Computed values

1. TiPt6Ga [P4/mmm], neutral N interstitial, 32-atom cell, from the pure elements: HSE (remark: doubtful: it includes the strain energy of another functional's geometry) formation energy E_f 2.82 eV
2. In3Al2NP4 [Cm], neutral Al interstitial, 30-atom cell, from the pure elements: GGA-PBEsol formation energy E_f 0.61 eV
3. Cu3 Ir1 Mg2 [R3̄m, No. 166], neutral v_Cu center, 24-site supercell, all Δμ = 0 relative to the elemental phases: vdW-DF2 (remark: doubtful: it includes the strain energy of another functional's geometry) formation energy E_f 0.27 eV
4. Ag2 La4 O1 [I4/mmm, No. 139], neutral Hᵢ center, 35-site supercell, all Δμ = 0 relative to the elemental phases: PET-MAD-S 1.6 (machine-learned potential) formation energy E_f -0.63 eV
5. ordered Cd₀.₆Zn₀.₄S₀.₄Te₀.₆ [Cm, No. 8], neutral v_S center (next to 3 Cd and 1 Zn), 30-site supercell, all Δμ = 0 relative to the elemental phases: DFT-LDA (remark: doubtful: it includes the strain energy of another functional's geometry) formation energy E_f 3.35 eV
6. Ag1 Cu1 Ir1 Mg3 Y3 [P3, No. 143], neutral Cu_Mg center, 27-site supercell, all Δμ = 0 relative to the elemental phases: r²SCAN formation energy E_f 0.39 eV
7. SrMg6Al2 [P4/mmm], neutral B interstitial, 72-atom cell, from the pure elements: MACE-MPA-0 (machine-learned potential) formation energy E_f 1.02 eV
8. Cd4 Hg1 Mg1 S6 [Cm, No. 8], neutral v_S center (site 4 of 6), 36-site supercell, all Δμ = 0 relative to the elemental phases: GGA-PBEsol formation energy E_f 2.13 eV
9. SrPd6In6 [C2/m], neutral In vacancy (site 1 of 3), 26-atom cell, from the pure elements: PET-OMat-S (machine-learned potential) formation energy E_f 0.23 eV
10. Ba1 Rh2 Si9 [P1̄, No. 2], neutral v_Rh center (site 1 of 2), 48-site supercell, all Δμ = 0 relative to the elemental phases: PET-OMAD-S (machine-learned potential) formation energy E_f 4.17 eV
11. Al1 Hf2 Nb1 [P4/mmm, No. 123], neutral v_Nb center, 32-site supercell, all Δμ = 0 relative to the elemental phases: HSE (remark: doubtful: it includes the strain energy of another functional's geometry) formation energy E_f 1.08 eV
12. Y3VPd12 [P4/mmm], neutral Y-on-Pd antisite (site 2 of 5), 32-atom cell, from the pure elements: r²SCAN formation energy E_f -0.49 eV
13. Mg4Au3Bi [R-3m], neutral Au vacancy (7-fold site), 32-atom cell, from the pure elements: GGA-PBEsol formation energy E_f 0.92 eV
14. BiSb5Se2Te7 [P3m1], neutral Te-on-Sb antisite (site 4 of 5), 45-atom cell, from the pure elements: HSE06+D3(BJ) (remark: doubtful: it includes the strain energy of another functional's geometry) formation energy E_f 1.29 eV
15. Al2 S3 [C2/m, No. 12], neutral v_S center (site 2 of 3), 60-atom supercell, Al-rich conditions: r²SCAN formation energy E_f 1.96 eV
16. B2 Hg1 O6 Sn1 [R3̄, No. 148], neutral B_Hg center, 40-site supercell, all Δμ = 0 relative to the elemental phases: GGA-PBEsol formation energy E_f -0.34 eV